Computed values

Compound; Case; Functional; Remark; Result
the gas-phase dissociative electron attachment e⁻ + SbH2(OMe) → SbH(OMe)⁻ + H; -; CCSD(T)//ωB97X-D3(BJ); not checked against measurements; 0 K thermochemical limit for the reaction 1.50 eV
the reaction AlH(CH3)2Cl* + ScCl2* → Al(CH3)2Cl* + ScHCl2* on Al/Sc-terminated Al3Sc(111); -; optB88-vdW//rev-vdW-DF2; this method puts whole depositions too far uphill; energy of reaction with all species adsorbed separately -0.11 eV
the gas-phase dissociation FeBr2(CO)⁺ → FeBr2 + CO⁺; -; ωB97M-V//ωB97X-D3(BJ); not checked against measurements; E_diss at 0 K 5.28 eV
zinc blende aluminum monophosphide; magnesium replacing aluminum, q = -1, defect density 1×10²⁰ cm⁻³, without phonon-carrier scattering; PBEsol (partly with r2SCAN force constants) + T-matrix and Boltzmann transport; "the same calculation in r2SCAN missed its lab check on dopants that give free carriers; the defect's scattering is probably a little low"; "average inverse relaxation time for phonon-defect scattering at 1 THz 0.067 ns⁻¹; average inverse relaxation time for phonon-defect scattering at 1.5 THz 0.38 ns⁻¹; average inverse relaxation time for phonon-defect scattering at 2 THz 1.7 ns⁻¹; average inverse relaxation time for phonon-defect scattering at 3 THz 62 ns⁻¹; average inverse relaxation time for phonon-defect scattering at 4 THz 62 ns⁻¹; average inverse relaxation time for phonon-defect scattering at 6 THz 35 ns⁻¹"
amorphous In-Ga-Zn oxide (In:Ga:Zn = 4:2:3); "In atom (bonded to 5 O; to 6 O without the defect; 2.87 Å from the defect) at interstitial H (charge -1; as a hydroxyl; nearest metals In at 2.3 Å, Zn at 2.5 Å, In at 2.6 Å, Zn at 2.8 Å and In at 2.9 Å)"; DFT (r2SCAN); "not checked against measurements; a learned potential made the glass; metals trap two of the electrons, and in HSE06 such forms are almost never as stable as charge +1; includes a lasting rearrangement of the glass; without the cell's charged background, about 0.2 eV higher per unit of positive charge; with the core hole its sign may differ"; "In 1s BE shift (initial state only) vs. mean In BE of the defect-free film 0.56 eV; initial-state In 1s core-level binding energy shift relative to the same atom in the defect-free structure 0.45 eV"
N on O's site in amorphous In-Ga oxide (In:Ga = 3:1); at an O site originally bonded to Ga at 1.81 Å, Ga at 1.99 Å, In at 2.10 Å, Fermi level at the conduction band minimum, against ½N2 and ½O2; HISS; "a learned potential made the glass; not checked against measurements, and a related check on crystals missed; a single hole may be bound too weakly; one site in one model"; charged-state formation energy (q = 0) 4.85 eV
Ru substituting for one Rh atom in the first layer of the Rh(111) surface; -; r2SCAN+rVV10 on rescaled rev-vdW-DF2 geometries; "the same calculation in rev-vdW-DF2 missed its lab check on pure metals; the slab may have a lower magnetic state"; "substitutional energy of Ru at the Rh site (μ_Ru and μ_Rh from the pure solids) 0.30 eV; segregation energy ΔE_seg referenced to a like site 4.3 Å beneath the surface (negative values favour this site) 0.27 eV"
AlN(10-10) surface with every topmost Al capped by one NH2 and every topmost N by one H; "surface N atom (bonded to 2 H and Al, and to Al of the adsorbate; donating an H bond to N; level with the adsorbate-free surface's top heavy atom) beside the adsorbed product of the step N-H* + N-AlMe2* → (N)2AlMe* + CH4 (earlier: AlMe3 monomer binds at N-H and loses Me as CH4), at a coverage of 1.08/nm²"; r2SCAN ΔSCF on r2SCAN+rVV10 geometries; "its lab check passed, but had no case like this; the product may have lower forms"; "BE(N 1s) relative to E_vac of the surface prior to adsorption (single-line experimental calibration) 402.93 eV; N 1s relative binding energy (substrate line set to zero) 2.06 eV; N 1s BE shift from the substrate line (initial-state part only) 0.96 eV; core-hole screening contribution to the N 1s BE shift relative to the substrate signal 1.10 eV"
H/Si(110) (H-capped everywhere but the reacting site); band of the Si-H stretch of SiH2 bonded to Cl and Si (2 modes per cell) at the reacting site before the step SiH2Cl* → SiH* + HCl(g) (at two bonded surface atoms (Si-SiH2Cl and Si-H)), slab model with a cell area of 1.3 nm²; DFT-PBEsol; not checked against measurements; integrated IR absorption intensity per cell, polarised along the surface normal 2.3 km/mol
zinc blende indium monoarsenide; silicon at an interstitial site, net charge +2 e; DFT (r2SCAN); -; "shortest Si–As distance around Si (×3) 2.58 Å; distance between Si and its 4th closest As neighbour 2.59 Å; shortest Si–In distance around Si (×6) 3.24 Å"
formation of solid NiSi2 from Ni(PF3)4(g), 2 SiCl4(g) and 4 H2(g) with release of 4 PF3(g) and 8 HCl(g); -; ωB97M(2) with measured sublimation enthalpies and rev-vdW-DF2's formation energy of the solid; the same calculation in ωB97M-V missed its lab check; ΔH(298 K) of reaction 8.58 eV
cleavage of the WCl–OH bond in gas-phase WCl(OH); -; CCSD(T)//ωB97X-D3(BJ); "not checked against measurements; a ground state's spin is unsure"; BDE at 0 K 5.11 eV
Al-substituted TiO2 in the brookite phase (2 Al replacing Ti, 1 O vacancy, 8-f.u. cell); relaxed to zero stress, lowest-energy configuration sampled, SG P1; HSE06 on r2SCAN+rVV10 geometries; "not checked against measurements; a lower form of the brookite cell exists; the brookite cell's phonons weren't tested"; calculated band gap 4.28 eV
amorphous phase of In-Ga-Zn-O with 1:3:6 cation stoichiometry; "Ga atom (bonded to 4 O; 3.82 Å from the defect) at interstitial H (charge +1; as a hydroxyl; nearest metals Zn at 2.4 Å, Zn at 2.5 Å, Zn at 2.5 Å, Zn at 2.6 Å and Ga at 2.8 Å)"; DFT (r2SCAN); "such values missed their lab check; a learned potential made the glass"; "⁷¹Ga C_Q 13.4 MHz; quadrupolar asymmetry parameter ηQ 0.53"
bare (0001) face of ruthenium; "reaction Hf(NMe2)4 → C8H23HfN4* + H* (by C-H scission; Hf(NMe2)4 = tetrakis(dimethylamido)hafnium) at a full inhibitor layer of C6H6 (bound by C6H6 → C6H6*; 2.5 per nm²), less one molecule per cell,, 1.57 nm² periodic slab model"; optB88-vdW//r2SCAN+rVV10; "not checked against measurements; no path to this product was searched; the inhibitors move aside, over an unknown barrier"; reaction energy from the separated reactants to the adsorbed products -1.36 eV
InGaZnO4 (amorphous); "Ga atom (bonded to 4 O; 3.86 Å from the defect) at an O vacancy holding two H (charge +2; as one H on metal and a hydroxyl; the missing O was bonded to 3 In and 1 Zn; nearest metals In at 1.8 Å, Zn at 2.0 Å, In at 2.4 Å, In at 2.6 Å and Ga at 3.5 Å)"; DFT (r2SCAN); "not checked against measurements; a learned potential made the glass; includes a lasting rearrangement of the glass; without the cell's charged background, about 0.2 eV higher per unit of positive charge; with the core hole its sign may differ"; "Ga 1s BE shift (initial state only) vs. mean Ga BE of the defect-free film -0.17 eV; initial-state Ga 1s core-level binding energy shift relative to the same atom in the defect-free structure -0.07 eV"